First-principles data

With PBEsol+U, we obtain for hexagonal Cu2 Eu2 Ge1 Si1 [No. 187] (on the lattice of Ca2Cu2SiGe) a magnetic moment of 2.42 μB/atom.
Calculations on cubic Au1 N1 Ti3 [No. 221] (+3% biaxial strain in the (001) plane, other dimensions held) with HISS (remark: doubtful: the cells may be in different spin or electronic states, so their differences needn't come from the stated change) yield a magnetic moment of 0.35 μB/atom.
Calculations on tetragonal Cu3 Fe1 [No. 123] with vdW-DF-cx yield a magnetic moment of 0.00 μB/atom.
Calculations on trigonal Fe7 Pd2 [No. 162] (on the lattice of Co2Fe7) with HSEsol yield a magnetic moment of 2.19 μB/atom.
With DFT-LDA, we obtain for MnO2 [Pnnm] (at 4.5 GPa) a magnetic moment of 0.99 μB/atom.
Calculations on orthorhombic Mg3 O4 V1 [No. 65] with r2SCAN-L (remark: not the ground state) yield a magnetic moment of 0.38 μB/atom.
With r2SCAN+SOC, we obtain for L10 IrMn [No. 123] a magnetic moment of 0.00 μB/atom.
With BLYP+SOC, we obtain for cubic Al1 O6 Ru1 Sr2 [No. 225] (remark: not the ground state) a magnetic moment of 0.28 μB/atom.
With rev-vdW-DF2, we obtain for tetragonal C1 Li1 Ni1 Rh2 [No. 123] (on the lattice of MgRh2NiC) a magnetic moment of 0.00 μB/atom.
With DFT (r2SCAN), we obtain for hexagonal S1 Te1 Ti1 [No. 187] a magnetic moment of 0.02 μB/atom.
With DFT (r2SCAN), we obtain for orthorhombic Pd1 V5 [No. 65] (on the lattice of Nb5Pd) (remark: doubtful) a magnetic moment of 0.47 μB/atom.
Calculations on Sc2TiCu3 [Cmmm] (on the lattice of Sc2TiPd3) with DFT (PBEsol) yield a magnetic moment of 0.12 μB/atom.